Simulation summary

When WGaNa$_{3}$N$_{4}$ (Pnna) is calculated with PBEsol, the total magnetic moment per atom is 0.00 μB/atom.
We ran r2SCAN+rVV10 on Hg3CdS4 (I-42m) and found that its total magnetic moment per atom is 0.00 μB/atom.
When Ga$_{4}$LiAs$_{3}$Se$_{2}$ (I-4m2) is calculated with r2SCAN+rVV10, the total magnetic moment per atom is 0.00 μB/atom.
We ran r2SCAN on Mo$_{3}$UY$_{23}$LaO$_{48}$ (P1) and found that its total magnetic moment per atom is 0.00 μB/atom.
We ran r2SCAN on InNi$_{2}$Nd$_{2}$ (Immm) (remark: 4f moments left out) and found that its total magnetic moment per atom is 0.00 μB/atom.
We ran r2SCAN on MgSrC$_{4}$ (P4$_{2}$/nnm) and found that its total magnetic moment per atom is 0.00 μB/atom.
When GeSb$_{4}$Te$_{4}$ (P-3m1) is calculated with r2SCAN+D4, the total magnetic moment per atom is 0.00 μB/atom.
When LaRh (Cmcm) is calculated with r2SCAN, the total magnetic moment per atom is 0.00 μB/atom.